First-principles data

QSGW with the vertex predicts that HgCdIn₄Se₈ (No. 216) has a fundamental gap from vertex-corrected quasiparticle self-consistent GW of 0.82 eV and an Eg^dir (QSGW + vertex) of 1.04 eV.

r2SCAN+rVV10 predicts that Se₅S (No. 1) has a calculated density of 4.45 g cm⁻³, an energy above the lowest-energy combination of other phases of 39 meV/atom and an energy of cohesion of 2.73 eV per atom.

r2SCAN meta-GGA gives Sc₃B₄Sb (No. 187) a formation energy from the elements of -0.83 eV per atom.

r2SCAN+U predicts that YW2MoO8 (P2/c) has a formation energy from the elements of -2.49 eV per atom.

derived from HSE06, and from the study of a defect (r2SCAN+rVV10, against HSE06's band edges, with one trapped carrier's self-interaction removed) predicts that As on Se's site in ZnSeO3 (Pnma) has an energy separation between the dopant's acceptor level and the closer band edge of 2.15 eV.

HSE06 hybrid DFT gives Ga₃AlSb₄ (No. 215) a theoretical Eg of 1.06 eV.

HSE06 hybrid DFT gives Li₃Ga₃N₄ (No. 121) an average volume per atom of 9.9 Å³ per atom.

r2SCAN+rVV10 gives Rh₂Cu₂Zn₂Ge (No. 139) a net magnetization of 0.00 μB per atom.

r2SCAN meta-GGA predicts that Zr3CoAl5 (P-3m1) has a net magnetization of 0.00 μB per atom.

r2SCAN meta-GGA predicts that the (010) surface of Ba2P7Br (P21/m) has an E_surf of 0.32 J m⁻².

r2SCAN+U+rVV10 gives YCu₂O₄ (No. 15) a calculated density of 6.17 g cm⁻³ and an energy above the lowest-energy combination of other phases of -51 meV/atom.

r2SCAN meta-GGA gives CuIn₂Ga₂O₇ (No. 194) (remark: the magnetic order is undecided) a net magnetization of 0.00 μB per atom.

r2SCAN meta-GGA gives the (11-20) surface of Li3Ti3Ta5Co8Si8 (R3m) (no spin) an E_surf of 2.60 J m⁻².

r2SCAN meta-GGA gives a MnCo₆Ni₆B(13-41) slab (No. 148) an E_surf of 2.15 J m⁻².

r2SCAN+rVV10 predicts that BeNiF₆ (No. 61) has an average volume per atom of 12.0 Å³ per atom.

HSE06 hybrid DFT gives Pb₃SnTe₄ (No. 123) a theoretical Eg of 0.65 eV.

r2SCAN meta-GGA gives ThHfTa₂N₆ (No. 26) a formation energy from the elements of -1.57 eV per atom.

r2SCAN+rVV10 gives an Ac₂MgTiS₆(100) slab (No. 14) an E_surf of 0.81 J m⁻².

r2SCAN+rVV10 predicts that a Li₃BiZn₂O₆(113) slab (No. 70) has an E_surf of 1.14 J m⁻².

r2SCAN meta-GGA gives the (100) surface of Ag3AlO4 (P-43n) an E_surf of 0.69 J m⁻².

r2SCAN meta-GGA predicts that Cu₁₈Au₆TlTe (No. 63) has a calculated density of 11.77 g cm⁻³, an energy above the lowest-energy combination of other phases of 28 meV/atom, an energy of cohesion of 3.69 eV per atom and a D(EF) of 0.31 per eV per atom.

r2SCAN meta-GGA predicts that Pd₃Pt₂Be₄ (No. 139) has an average volume per atom of 11.7 Å³ per atom.

r2SCAN+U gives Li4Fe3CrO8 (Pmma) a calculated density of 4.32 g cm⁻³ and an energy above the lowest-energy combination of other phases of 20 meV/atom.

r2SCAN+D4 predicts that Sb₅Te (No. 12) has a compression modulus of 21 GPa.